Compound, Space group, Method, Remark, Highest zone-center phonon frequency [cm⁻¹]
δ-WN, P-6m2, DFT-HSE06, without LO-TO splitting, 502